## Ba5Pt2Zn5 (C2/m)
DFT-r2SCAN results
lightness in the CIE L*a*b* color space: 77
CIE a*: 4
CIELAB b*: 9
chroma in the CIE L*a*b* colour space: 10

## Li2AuSb (F-43m)
DFT-r2SCAN results
lightness in the CIE L*a*b* color space: 70
CIE a*: 0.00
CIELAB b*: 0.00
chroma in the CIE L*a*b* colour space: 0.00

## Sc6IrZn5 (Cmmm)
DFT-r2SCAN results
lightness in the CIE L*a*b* color space: 75
CIE a*: 0.00
CIELAB b*: 5
chroma in the CIE L*a*b* colour space: 5

## SrRh2 (P63/mmc)
DFT-r2SCAN results
lightness in the CIE L*a*b* color space: 80
CIE a*: 1
CIELAB b*: 2
chroma in the CIE L*a*b* colour space: 2

## Y5Si2Sb2 (Cmce)
r2SCAN+rVV10 results
lightness in the CIE L*a*b* color space: 72
CIE a*: 1
CIELAB b*: 7
chroma in the CIE L*a*b* colour space: 7

## Ni2AuAl (P4/mmm)
DFT-r2SCAN results
lightness in the CIE L*a*b* color space: 81
CIE a*: 1
CIELAB b*: 7
chroma in the CIE L*a*b* colour space: 7

## V2IrC (R3m)
DFT-r2SCAN results
lightness in the CIE L*a*b* color space: 84
CIE a*: 2
CIELAB b*: 0.00
chroma in the CIE L*a*b* colour space: 2

## TaPdP2 (Pnma)
DFT-r2SCAN results
lightness in the CIE L*a*b* color space: 76
CIE a*: 1
CIELAB b*: 3
chroma in the CIE L*a*b* colour space: 4